Calculated properties

When LaYGa2Ge2 (space group P-3m1) is calculated with HSEsol, the average DOS within approximately ±0.2 eV of the Fermi level is 0.183 states/eV per atom.
When TbRu2B2 (space group I4/mmm) is calculated with r²SCAN, the average DOS within approximately ±0.2 eV of the Fermi level is 1.221 states/eV per atom, the spin polarisation of the electronic states near the Fermi level is -65.32 % and the maximum local spin moment is 5.984 μ_B.
We ran PBEsol on In2Al (space group C2/m) and found that its average DOS within approximately ±0.2 eV of the Fermi level is 0.441 states/eV per atom.
We ran LDA on ScLa (space group P4/nmm) and found that its average DOS within approximately ±0.2 eV of the Fermi level is 1.782 states/eV per atom.
When K3NaN4Br2 (space group Cm) is calculated with BEEF-vdW, the average DOS within approximately ±0.2 eV of the Fermi level is 0.606 states/eV per atom.
When ScNbRuFe (space group F-43m) is calculated with HSE06, the average DOS within approximately ±0.2 eV of the Fermi level is 0.162 states/eV per atom, the average vF is 4.958 10⁵ m/s, the isotropic shear modulus μ (Hill approximation) is 113.9 GPa, the aggregate Young's modulus Y (VRH) is 286.3 GPa, the elastic stiffness constant C11 is 391.8 GPa and the elastic stiffness constant C12 is 98.57 GPa.
We ran HSE06 on PtNiCu2 (space group P4/mmm) and found that its average DOS within approximately ±0.2 eV of the Fermi level is 0.405 states/eV per atom.
When Ag4Pd4Ge (space group I4/mmm) is calculated with HISS, the average DOS within approximately ±0.2 eV of the Fermi level is 0.296 states/eV per atom.